At the PBE0-D3(BJ) on r2SCAN+rVV10 geometries level, the reaction Si-C + HCl → Si-Cl + H-C of one molecule with one Si-C bond in amorphous hydrogenated silicon carbonitride (a-SiCN:H) containing 39 at.% hydrogen (Si36N22C28H54 model) (attack on Si bonded to 1 N and 3 C, cleaving one typical 1.87 Å bond to C that carries 2 H and 2 Si, at 105°, 113° and 117° to that bond) (remark: not checked against measurements; the glass is a bond-switching model) shows an insertion energy of the intact molecule from the gas phase to a site beside the bond in the empty glass of -0.37 eV. At the rev-vdW-DF2 on r2SCAN+rVV10 geometries level, the reaction Si-O + HF → Si-F + H-O of one molecule with one Si-O bond in amorphous carbon-doped silicon oxide (SiCOH) with a methyl/Si molar ratio of two thirds (represented by Si27C18O45H54) (scissile bond 1.64 Å, one site picked for low product energy, Si reaction center bound to 3 O and 1 C, departing O bound to 2 Si at 134° from the scissile bond) (remark: not checked against measurements; the glass is a bond-switching model) shows an insertion energy of the intact molecule from the gas phase to a site beside the bond in the empty glass of -0.32 eV. At the rev-vdW-DF2 on r2SCAN+rVV10 geometries level, the reaction Si-Si + H2O → Si-OH + H-Si of one molecule with one Si-Si bond in hydrogenated amorphous silicon carbide (SiC:H) with 42% H (modelled as Si40C44H60) (at one 2.49 Å bond picked for a low product, with the attacked Si bonded to 1 H, 2 C and 1 Si, and the leaving Si to 3 C and 1 Si at angles of 98°, 107° and 135° to the bond) (remark: not checked against measurements; the glass is a bond-switching model) shows an insertion energy of the intact molecule from the gas phase to a site beside the bond in the empty glass of -0.16 eV.